compound & symmetry & theory & result \\
\hline
TiS & #187 & TPSS & N(E) within ~0.2 eV of E$_{F}$ 0.171 states/eV per atom; ⟨v$_{F}$⟩ 2.322 10⁵ m/s \\
SrZnO$_{2}$ & #123 & RPA@r²SCAN & enthalpy of formation -2.19 eV/atom \\
MgLaZnIn$_{2}$ & #119 & DFT-PBEsol & single-crystal elastic constant C33 95.41 GPa; single-crystal elastic constant C44 38.67 GPa; isotropically averaged Drude plasma energy 3.599 eV; ab-plane unscreened plasma frequency 3.947 eV; Drude plasma frequency for light polarized along c 2.773 eV; mean ρ$_{0}$ × λ over crystal directions 25.65 10⁻¹⁶ Ω m² \\
NaAuC2 & P4/mmm & TM & calculated energy band gap 0.77 eV \\